DFT results

According to r2SCAN on HSE06 geometries, a pair made of indium substituting for tin and fluorine substituting for oxygen in rutile SnO₂ (charge +1, spin 1/2, about Cs symmetry, nucleus: Sn with 5 O at 2.00 to 2.06 Å and 1 F at 2.17 Å, 3.91 Å from the atom with the most spin) has a net spin on the atom (in its Voronoi cell) of -0.001 electrons.
According to DD-PBE0 on HSE06 geometries, Al on Hf's site next to interstitial Cu in monoclinic HfO2 in P21/c (charge +1, spin 1/2, about C1 symmetry, nucleus: Cu with 5 O at 1.90 to 2.30 Å, 1 Al at 2.49 Å and 1 Hf at 2.69 Å, part of the defect and with the most spin) has a net spin on the atom (in its Voronoi cell) of 0.653 electrons.
According to r2SCAN on HSE06 geometries, rhodium substituting for silicon in 4H-SiC (4H polytype, charge -1, spin 1, on the hexagonal site of Si, about Cs symmetry, nucleus: Rh with 4 C at 2.01 to 2.08 Å, part of the defect and with the most spin) (remark: the ground state is unsure) has a net spin on the atom (in its Voronoi cell) of 0.857 electrons.
At the HSE06 level, Tc on Zr's site in monoclinic ZrO2 in P21/c (charge 0, spin 3/2, about C1 symmetry, nucleus: Zr with 7 O at 2.05 to 2.26 Å, 3.19 Å from the atom with the most spin) shows a net spin on the atom (in its Voronoi cell) of 0.003 electrons, a net s spin on the atom (in its PAW sphere) of 0.003 electrons, a net p spin on the atom (in its PAW sphere) of 0.001 electrons and a net d spin on the atom (in its PAW sphere) of 0.001 electrons.